ZnAt2 (I-42d, tetragonal) was studied in DFT-r2SCAN, where its formation energy equals -0.79 eV/atom.
Within DFT-r2SCAN, AgSb2PSe2 (I-4m2, tetragonal) is found to have a formation energy of 0.08 eV/atom.
Within MACE-MPA-0 (machine-learned potential), AgAuGa8 (C222) (remark: doubtful: it relaxed to a cell whose proportions differ from the given one's by over 8%) is found to have a formation energy of -0.04 eV/atom.
Within DFT-PBEsol, intermetallic NiCu3Al (I4mm, tetragonal) is found to have a formation energy of -0.10 eV/atom.